Simulation summary

When AlMoIrRh (space group Pmmm) is calculated with LDA, the density of states within about 0.2 eV of the Fermi level is 0.999 states/eV per atom and the mean Fermi velocity is 3.283 10⁵ m/s.
When Ag5CoSn2 (space group R3m) is calculated with MS-PBEl, the density of states within about 0.2 eV of the Fermi level is 0.290 states/eV per atom, the spin polarisation near the Fermi level is -20.24 % and the largest spin moment on one atom is 1.797 μB.
We ran GGA-PBEsol on Y5P (space group R-3m, No. 166) and found that its density of states within about 0.2 eV of the Fermi level is 1.215 states/eV per atom, its shear modulus (Hill average) is 24.24 GPa, its Young's modulus (Hill average) is 61.70 GPa, its elastic constant C11 is 85.45 GPa, its elastic constant C12 is 32.00 GPa and its elastic constant C13 is 23.95 GPa.
When NbCoNiCu (space group Pmmm, No. 47) is calculated with HSE, the density of states within about 0.2 eV of the Fermi level is 0.859 states/eV per atom, the mean Fermi velocity is 2.921 10⁵ m/s, the shear modulus (Hill average) is 41.97 GPa, the Young's modulus (Hill average) is 118.1 GPa, the Poisson's ratio (Hill average) is 0.407 and the longitudinal speed of sound in a polycrystal is 5.364 km/s.
When UGeSe (space group I4/mmm, No. 139) (+1.5% uniaxial strain along [001]) is calculated with PBEsol+SOC (remark: doubtful), the density of states within about 0.2 eV of the Fermi level is 1.463 states/eV per atom, the largest spin moment on one atom is 1.308 μB and the largest orbital moment on one atom, in size is 1.822 μB. Experimentally, unstrained UGeSe (UGeTe type, I4/mmm) has an ordered moment of 0.3 μB (for U).
When ZrCoZn5 (space group P4/mmm, No. 123) is calculated with SCAN+rVV10, the density of states within about 0.2 eV of the Fermi level is 0.607 states/eV per atom.
When ZrTaSnS6 (space group Cm, No. 8) is calculated with rev-vdW-DF2, the density of states within about 0.2 eV of the Fermi level is 0.255 states/eV per atom.
When RhCoNi2Cu2 (space group Cm) is calculated with r²SCAN, the density of states within about 0.2 eV of the Fermi level is 0.837 states/eV per atom, the spin polarisation near the Fermi level is -57.19 % and the largest spin moment on one atom is 2.050 μB.
We ran GGA-PBEsol on MoAu3Ni (space group C2/c, No. 15) and found that its density of states within about 0.2 eV of the Fermi level is 0.860 states/eV per atom.
When RaCr2Bi2 (space group I4/mmm, No. 139) (-1% biaxial strain in the (110) plane) is calculated with GGA-PBEsol, the density of states within about 0.2 eV of the Fermi level is 0.598 states/eV per atom, the largest spin moment on one atom is 3.451 μB, the energy relative to the unstrained cell is 1.288 meV/atom and the mean in-plane stress, positive in tension is -0.659 GPa.
When BaAg2GaSe4 (space group I-42m, No. 121) is calculated with MS0, the density of states within about 0.2 eV of the Fermi level is 0.361 states/eV per atom.
We ran r²SCAN on MgCd2Hg2Te5 (space group C2/m, No. 12) (at 4 GPa) and found that its density of states within about 0.2 eV of the Fermi level is 0.391 states/eV per atom.
We ran GGA-PBEsol on Ca2Cd4Zn3Ga (space group P-4m2, No. 115) (remark: doubtful) and found that its density of states within about 0.2 eV of the Fermi level is 0.418 states/eV per atom.
We ran LDA on TaPd2Cu (space group P4/mmm) and found that its density of states within about 0.2 eV of the Fermi level is 0.582 states/eV per atom and its mean Fermi velocity is 4.627 10⁵ m/s.
When MoGaO2 (space group R-3m, No. 166) is calculated with GGA-PBEsol, the density of states within about 0.2 eV of the Fermi level is 0.386 states/eV per atom and the mean Fermi velocity is 6.150 10⁵ m/s.
When Fe6CSi2 (space group P-62m, No. 189) (spins ferromagnetic) is calculated with r2SCAN+rVV10, the density of states within about 0.2 eV of the Fermi level is 0.372 states/eV per atom, the spin polarisation near the Fermi level is -61.51 % and the largest spin moment on one atom is 2.399 μB.
When Cu2MoCl6 (space group R-3, No. 148) (-1.5% biaxial strain in the (0001) plane) is calculated with LDA, the density of states within about 0.2 eV of the Fermi level is 0.462 states/eV per atom, the spin polarisation near the Fermi level is 99.97 % and the largest spin moment on one atom is 1.632 μB.
When V3Ir2 (space group P4/mmm, No. 123) is calculated with GGA-PBEsol, the density of states within about 0.2 eV of the Fermi level is 0.989 states/eV per atom.
When Ti2TaV3C4 (space group P-3m1, No. 164) (at 8 GPa) is calculated with HISS (remark: doubtful: the cell isn't fully relaxed), the density of states within about 0.2 eV of the Fermi level is 0.291 states/eV per atom, the spin polarisation near the Fermi level is 17.84 % and the largest spin moment on one atom is 1.237 μB.
When Pt2Si3 (space group P6_3/mmc, No. 194) (+3% biaxial strain in the (10-10) plane) is calculated with GGA-PBEsol, the density of states within about 0.2 eV of the Fermi level is 0.310 states/eV per atom, the energy relative to the unstrained cell is 20.94 meV/atom and the mean in-plane stress, positive in tension is 7.112 GPa.
We ran LDA on ZrTi3Ge2 (space group Fmm2, No. 42) (+1.6% uniaxial strain along [100]) and found that its density of states within about 0.2 eV of the Fermi level is 0.675 states/eV per atom.
When alpha-Co (space group P6_3/mmc, No. 194) is calculated with HISS, the density of states within about 0.2 eV of the Fermi level is 0.517 states/eV per atom, the spin polarisation near the Fermi level is -59.64 % and the largest spin moment on one atom is 2.099 μB. Experimentally, Co (P63/mmc) has an ordered moment of 1.72 μB (for Co, 0 K, neutron diffraction).
When B4NP2Sb (space group Pmm2, No. 25) is calculated with v2-sregTM, the density of states within about 0.2 eV of the Fermi level is 0.050 states/eV per atom.
We ran r2SCAN+rVV10 on HfSnSe2Te2 (space group C2/m, No. 12) and found that its density of states within about 0.2 eV of the Fermi level is 0.405 states/eV per atom.